Formula & Space group & System & Functional & Result \\
\hline
trigonal Zn2YBaGe2(11-20) slab & No. 164 & 8.5 Å film & r2SCAN+SOC & work function Φ 3.29 eV \\
trigonal Zr5Te6 & No. 164 & - & r2SCAN+D3(BJ)-ATM & E_form -1.07 eV per atom \\
trigonal Co3RhRu2(11-20) slab & No. 156 & 7.9 Å film & DFT (r2SCAN) & near-Fermi-level density of states (DOS, window half-width ≈ 0.2 eV) 0.932 states/eV per atom; near-E_F spin polarization -25.95 %; max. atomic spin moment m_s 2.166 μ_B \\
tetragonal Zr2Hf3N5 & No. 139 & - & DFT (r2SCAN) & length of lattice vector a 3.216 Å; c lattice constant 22.77 Å \\